DFT results

## an extra Ca atom in amorphous Zn2SiO4, charge +2, mean over cells
DD-PBE0 on r2SCAN geometries results
remark: not checked against measurements; a learned potential made the glass; a lower path may be missing
barrier to diffuse 10 Å from its lowest-energy site: 2.55 eV

## added Ir atom in a-Y2Si2O7, charge state +1, averaged over cells
r2SCAN+rVV10 on r2SCAN geometries results
remark: not checked against measurements; a learned potential made the glass; a lower path may be missing
barrier to diffuse 10 Å from its lowest-energy site: 3.14 eV

## an extra Ir atom in amorphous sp²-bonded BN, charge 0, mean over cells
r²SCAN results
remark: not checked against measurements; the glass is a bond-switching model; the guest binds to a flaw of the glass in some cells; the glass settles at the lowest site, which raises the barrier; a lower path may be missing
barrier to diffuse 10 Å from its lowest-energy site: 2.95 eV

## one W atom incorporated in the a-SiC:H network with 42% H, charge state 0, averaged over cells
PBEsol on r2SCAN geometries results
remark: not checked against measurements; the glass is a bond-switching model; a lower path may be missing; an electronic state is unsure; a saddle is unconfirmed
barrier to diffuse 10 Å from its lowest-energy site: 7.10 eV

## an extra Zn atom in amorphous Ta3N5, charge +2, mean over cells
PBEsol on r2SCAN geometries results
remark: not checked against measurements; a learned potential made the glass; a lower path may be missing
barrier to diffuse 10 Å from its lowest-energy site: 2.47 eV

## added Ca atom in a-Zr2Al2O7, charge state +2, averaged over cells
r2SCAN+rVV10 on r2SCAN geometries results
remark: not checked against measurements; a learned potential made the glass; a lower path may be missing
barrier to diffuse 10 Å from its lowest-energy site: 4.29 eV

## added Ni atom in a-ZnSnO3, charge state +2, averaged over cells
HSE06 on r2SCAN geometries results
remark: not checked against measurements; a learned potential made the glass; a lower path may be missing
barrier to diffuse 10 Å from its lowest-energy site: 2.04 eV

## added Ni atom in a-Ta3N5, charge state +2, averaged over cells
HSE06 on r2SCAN geometries results
remark: not checked against measurements; a learned potential made the glass; a lower path may be missing
barrier to diffuse 10 Å from its lowest-energy site: 2.63 eV

## Ru interstitial in a-SiOCN with 11% H, charge state 0, averaged over cells
DD-PBE0 on r2SCAN geometries results
remark: not checked against measurements; the glass is a bond-switching model; a saddle is unconfirmed; an electronic state is unsure; a lower path may be missing
barrier to diffuse 10 Å from its lowest-energy site: 2.39 eV

## added Sn atom in a-LaAlO3, charge state +2, averaged over cells
r²SCAN results
remark: not checked against measurements; a learned potential made the glass; a lower path may be missing
barrier to diffuse 10 Å from its lowest-energy site: 3.10 eV

## added Ni atom in a-SrTiO3, charge state 0, averaged over cells
HSE06 on r2SCAN geometries results
remark: not checked against measurements; a learned potential made the glass; an electronic state is unsure
barrier to diffuse 10 Å from its lowest-energy site: 1.78 eV

## an extra Rh atom in amorphous La2O3, charge +1, mean over cells
r2SCAN+rVV10 on r2SCAN geometries results
remark: not checked against measurements; a learned potential made the glass; a lower path may be missing; the glass settles at the lowest site, which raises the barrier
barrier to diffuse 10 Å from its lowest-energy site: 2.86 eV

## added Al atom in a-Ta2O5, charge state +3, averaged over cells
HSE06 on r2SCAN geometries results
remark: not checked against measurements; a learned potential made the glass
barrier to diffuse 10 Å from its lowest-energy site: 2.47 eV